DFT results

crystal & space group & system & theory & remark & result \\
\hline
gas-phase dissociation Cr(CO)5(NCMe) → Cr(CO)4(NCMe) + CO & - & NCMe: acetonitrile & r2SCAN-D4//ωB97X-D3(BJ) & not checked against measurements & energy required to break the bond at T = 0 K 1.73 eV \\
amorphous multicomponent oxide with In, Ga and Zn cations in a mole ratio of 1:4:1 & - & Ga atom (with a share of the trapped electrons; neighbours O at 1.89, 1.95 and 1.95 Å; nearest metal Ga at 2.59 Å; 1.56 Å from the defect) at an O vacancy (charge 0; the missing O was bonded to 2 Ga and 1 Zn; nearest metals Ga at 1.5 Å, Ga at 1.6 Å, Zn at 2.2 Å, Zn at 3.6 Å and Zn at 3.6 Å) & HSE06 ΔSCF on r2SCAN geometries & not checked against measurements; a learned potential made the glass & Ga 2p chemical shift in binding energy, referenced to the average of all Ga sites in the defect-free film -0.05 eV \\
SiO$_{2}$/4H-SiC(1$\bar{1}$00) interface & - & Si atom (bonded to 3 O at 1.59 to 1.91 Å and 1 C at 1.87 Å; 2.7 Å from the defect's centre; 0.7 Å into the amorphous SiO2 from the interface) at an O vacancy (charge +2; 0.3 Å into the amorphous SiO2 from the interface) in a stack & r2SCAN ΔSCF on HSE06 geometries & atoms' shifts narrowly missed their lab check; one small model of the interface; the frozen core made Si's shifts 12% too large in test molecules; includes this model's interface dipole & Si 2p BE shift (reference: mean peak position inside defect-free 4H-SiC) 3.47 eV \\
surface step N$_{2}$H$_{4}$* + I* → NH$_{2}$NH* + HI* on the Hf/N-terminated (100) face of HfN & - & - & harmonic transition-state theory on RPBE//rev-vdW-DF2 & freeing the products takes more than this barrier; a lower minimum lies just before the saddle; probably too high; no saddle, and the path may rise further; a reactant or product has no intact minimum & log10(k$_{f}$/s⁻¹) at 200 °C, per site at unit coverages -2.8; log10(k$_{f}$/s⁻¹) at 300 °C, per site at unit coverages 0.2; log10(k$_{f}$/s⁻¹) at 400 °C, per site at unit coverages 2.3 \\
the aqueous cleavage of the Sc-O bond of Sc(OH)F(H2O)-OSc(OH)2(H2O) (a cluster model of Sc2O3) by H3PO4 & - & 3 further explicit waters, etchant at 1 mol/L, an alternative to the lowest path found, a path on which the metal first binds the new group & ωB97M-V/C-PCM//B3LYP-D4 & this method missed its lab check; the metal has fewer neighbors than in many solids, so may react far more easily than its film; the metal may hold too few waters; ωB97M-V's barriers on metals are below measured ones; forms with a further bridge, which can be much lower, were left out & Gibbs free energy barrier at 25 °C (largest rise from the reactants or any preceding minimum) 62.5 kJ mol⁻¹ \\
reaction SiCl$_{4}$* → SiCl$_{3}$* + Cl* on Ni-terminated δ-Ni$_{2}$Si(100) (axes b < a < c) precovered with 7.6 O per nm² & - & 1.05 nm² cell & harmonic transition-state theory on RPBE//rev-vdW-DF2 & the surface itself rearranges; the layer rearranges into a lower form than its reference; the layer has a lower arrangement that the search missed; counts from the reactant's rearranged layer; may include a further rebuilding of the surface; the reactant is unbound in this method, so this means little & 200 °C forward rate constant, log10(k/s⁻¹) 3.3; 300 °C forward rate constant, log10(k/s⁻¹) 4.8; 400 °C forward rate constant, log10(k/s⁻¹) 5.9 \\
4H-SiC & #186 & Re-on-Si substitution, 4H polytype, hexagonal (h) Si site, charge +1, 2 unpaired electrons, no free-carrier scattering, 1e20 defects/cm³, averaged over directions & r2SCAN + T-matrix and Boltzmann transport & this method missed its lab check on dopants that give free carriers; the defect's scattering is probably a little low; leaves out scattering by the defect's spin or reorientation & κ$_{lat}$(200 K) 183 W/m-K; κ$_{lat}$(400 K) 109 W/m-K; κ$_{lat}$(600 K) 79.7 W/m-K \\
bare Al(111) & - & ordered monolayer of the thiol C12H26S (R-SH → RS* + ½ H2, R = dodecyl), 4.84 molecules per nm², 1 per cell & r2SCAN+rVV10 on rev-vdW-DF2 geometries & not checked against measurements; a thicker slab binds a little more weakly & energy change per molecule on reaction of the gas with the uncoated surface (negative if energy is released) -2.02 eV \\
α-Al$_{2}$O$_{3}$ & #167 & Te-on-O substitution, net spin 1 μB at charge -1 and 0 μB at charge -2 & r2SCAN + one-dimensional multiphonon theory with HSE06 coupling & one charge is never the lowest (negative U); such values missed their lab check badly, and real capture can be far faster & electron capture cross-section σ$_{n}$ at room temperature via direct multiphonon emission, defect charge q = -1 before capture 1.5e-20 cm² \\
SiH3SiH2 adsorbed on Mo(110) precovered with 2.3 acac per nm² & - & 1.75 nm² cell, acac: acetylacetonate & optB88-vdW//rev-vdW-DF2 & the same calculation in rev-vdW-DF2 missed its lab check on clean surfaces; an adsorbed state may be short-lived; the layer has a lower arrangement that the search missed & formation energy referenced to gas-phase SiH$_{4}$ and H$_{2}$ -1.73 eV \\
non-crystalline In-Ga oxide of metal composition In:Ga = 1:5 & - & O atom (bonded to 3 Ga; to 2 Ga without the defect; 3.55 Å from the defect) at an O vacancy (charge +2; the missing O was bonded to 3 Ga; nearest metals Ga at 1.4 Å, Ga at 2.2 Å, Ga at 2.4 Å, Ga at 3.4 Å and Ga at 3.5 Å) & r²SCAN & not checked against measurements; a learned potential made the glass; the structure isn't a minimum in HSE06; includes a lasting rearrangement of the glass; without the cell's charged background, about 0.2 eV higher per unit of positive charge; with the core hole its sign may differ & O 1s XPS binding energy shift (initial-state approximation) referenced to the mean of all O sites in the defect-free film 0.26 eV; initial-state O 1s core-level shift (CLS) from the same atom's binding energy in the pristine structure 1.28 eV \\
a-InGaZnO$_{4}$ slab with a surface OH concentration of 6.9 per nm² & - & reaction O-H* + Zr(NEtMe)4 → O-Zr(NEtMe)3* + HNEtMe (first ligand exchange), 1.16 nm² cell & r2SCAN+rVV10 & one patch of a glass that a learned potential made & E$_{HOMO}$ − E$_{vac}$ of the slab before the reaction step -5.86 eV; energy of the slab's lowest unoccupied state relative to the vacuum level before reaction -4.00 eV \\
beta-Ga$_{2}$O$_{3}$ & - & interstitial H atom complexed with a vacancy on the Ga sublattice, on the Ga site with 4 O neighbours at a mean 1.84 Å, net spin 2 μB at charge +2 and 1 μB at charge +1 & HISS & the same atoms are lower as another defect; the carrier changes its orbital on the way; one vibration describes it poorly; the host also self-traps holes; from an extrapolated curve; such barriers missed their lab check, and real ones can be far lower & hole capture barrier E$_{b}$ (classical, CCD, initial charge state q = +1) 0.03 eV \\
Si2 Zr1 & #63 & randomly distributed Zr_Si substitutional defects, 11.8 per 100 lattice sites, or 18% of the Si sites & r2SCAN on PBEsol geometries & the lattice partly rebuilt itself on relaxing; a cell changed shape, which a film might not allow & approximate Zr share of the projected DOS at the Fermi level 84 %; approximate Si share of the projected DOS at the Fermi level 16 % \\
amorphous In-Zn oxide (In:Zn = 5:1) & - & O atom (bonded to 4 In at 2.15 to 2.29 Å), defect-free, quenched sample 4 & HSE06 on r2SCAN geometries & such values missed their lab check; a learned potential made the glass & C_Q(¹⁷O) 0.97 MHz \\
NbBr$_{5}$ adsorbed on Si-terminated NbSi$_{2}$(10$\bar{1}$2) precovered with 6.5 Br per nm² & - & 1.53 nm² cell & r2SCAN+rVV10//rev-vdW-DF2 & the same calculation in rev-vdW-DF2 missed its lab check on clean surfaces; the surface itself rearranges; an adsorbed state may be short-lived; it may split as it lands; it binds differently on the clean surface & change in E$_{ads}$ with respect to the pristine surface (positive = less strongly bound) 2.37 eV \\